With LDA on r2SCAN+rVV10 geometries, we obtain for an unsupported (001) nanosheet comprising 6 cationic layers of antipolar Pbca-ZrO2 (10.1 × 5.3 × 5.1 Å cell setting, bare surfaces, 2 Zr replaced by La in the 2nd cation layer and 1 O removed from the slab per 53 Å² cell) (remark: not checked against measurements) a solution energy (taking up hexagonal La2O3 and giving off monoclinic ZrO2) of -0.407 eV per La and a change on doping in the vacuum-level step (face near the dopants minus far face) of 1.19 eV.
Calculations on a free-standing Hf0.5Zr0.5O2 slab (parent phase: polar orthorhombic Pca21, orientation: (010), cation layers: 6) (polar axis c, Hf and Zr in alternate planes, 2×1 cell, bare, doped with 1 La for Hf and 1 interstitial H per 53 Å² cell, dopants in the middle layers) with r2SCAN+rVV10 (remark: not checked against measurements; the doped film is only metastable; includes a lasting rearrangement of the host) yield a solution energy (taking up hexagonal La2O3 and H2O and giving off monoclinic HfO2) of -0.525 eV per La and a magnitude of the change on doping in the vacuum-level step of 0.43 eV.